Simulation summary

Crystal & Space group & System & Functional & Remark & Isotropic ¹⁷O hyperfine coupling a [MHz] & Axial ¹⁷O hyperfine coupling b (A∥ = a + 2b) [MHz] & Quadrupole coupling eQVzz/h of ¹⁷O [MHz] & Field-gradient asymmetry η & Net spin on the atom (in its Voronoi cell) [electrons] & Net s spin on the atom (in its PAW sphere) [electrons] \\
\hline
o-hafnium oxide & No. 29 & scandium substitutional on hafnium (Sc$_{\mathrm{Hf}}$), charge +1, spin 1, about C1 symmetry, nucleus: O with 3 Hf at 2.03 to 2.23 Å, 2.57 Å from the atom with the most spin & HSE06 & a lower, rearranged state exists; the electron may be partly the host's own & -7.29 & -7.96 & 2.17 & 0.76 & 0.091 & 0.003 \\